First-principles data

| formula | symmetry | system | expt. | method | remark | result |
|---|---|---|---|---|---|---|
| MnFe₃Al₂ | Cmmm | (100) facet | - | r2SCAN | - | work function φ 4.15 eV |
| Hg₂Cd₂ZnSe₅ | I-4m2 | (001) facet | - | r2SCAN | - | surface energy 0.14 J/m2 |
| Ba₃Y₄O₉ | R32 | (10-17) facet | - | r²SCAN+rVV10 | - | surface energy 1.19 J/m2 |
| ScNi₃ | Pm-3m | (210) facet | - | r2SCAN | - | surface energy 2.17 J/m2 |
| Rb3CoF6 | Fm-3m | - | - | HSE06 | - | calculated direct band gap 5.57 eV |
| Sr₅Mn₅O₁₃ | P4/m | (001) facet | - | r²SCAN+rVV10 | may be polar | surface energy 1.41 J/m2 |
| beta-carborundum | - | spin-restricted | SiC (zinc blende, F-43m): cohesive energy = 1185 kJ/mol; SiC (β (3C), F-43m): density = 3.21 g/cm³ (293 K) | r2SCAN | - | ρ 3.22 g/cc; cohesive energy of the solid 6.44 eV per atom |
| K₂MgZnF₆ | P4/mmm | - | - | r2SCAN | - | electronic dielectric permittivity εel (r2SCAN meta-GGA) 2.14 |